ordered GaTe0.25Se0.75 in P3m1, +1.2% uniaxial strain along [11-20] by SevenNet-l3i5+D3(BJ) (machine-learned potential) → volume 26.4 Å³ per atom
Al7CCl12 in R-3, at 8 GPa by LDA → volume 16.6 Å³ per atom
CuVOTe in P4/nmm, +1% biaxial strain in the (001) plane by PBEsol → lattice constant a 3.625 Å, lattice constant c 9.353 Å, density 6.974 g/cm³, mean distance to the nearest neighbour 2.316 Å, shortest distance from Te to its first shell of neighbours 2.649 Å, longest distance from Te to its first shell of neighbours 2.649 Å
TiSn2S3Se3 in P3m1, +1.6% biaxial strain in the (0001) plane by PBE+D3(BJ) → volume 23.0 Å³ per atom
C15 NbCo2 in Fd-3m, -2.25% biaxial strain in the (110) plane by PBE → density 9.490 g/cm³, mean distance to the nearest neighbour 2.459 Å, shortest distance from Nb to its first shell of neighbours 2.709 Å, longest distance from Nb to its first shell of neighbours 2.906 Å, strain normal to the (110) plane 1.839 %
GeBi2Sb2Te7 in P3m1, +1% biaxial strain in the (0001) plane by rev-vdW-DF2 → theoretical smallest direct gap 0.203 eV
Rb2WHgF6 in Fm-3m by vdW-DF-cx (remark: doubtful: it includes the strain energy of another functional's geometry) → formation energy -2.31 eV per atom
ordered Sn0.25Ge0.75O2 in C2/m by r²SCAN → theoretical smallest direct gap 1.520 eV